Task: estimate the a mean-field microkinetic model on optB88-vdW//rev-vdW-DF2 (worse than guessing on published processes) result for the Ru(acac)3/HCHO thermal ALD process for Ru on Ru(0001) (doses: 10 Pa for 2 s then 100 Pa for 10 s, with 5 s purges, acac: acetylacetonate) (remark: this model missed its lab check; the model has no sink for the precursor's carbon, so any that stays limits growth; no growth of Ru, with solid C favoured; that may be false, as this functional puts deposition too far uphill).
Answer: net Ru growth per cycle (100 °C) 0.00 atoms/nm², net Ru growth per cycle (200 °C) 0.00 atoms/nm², net Ru growth per cycle (300 °C) 0.028 atoms/nm² and net Ru growth per cycle (400 °C) 0.00 atoms/nm²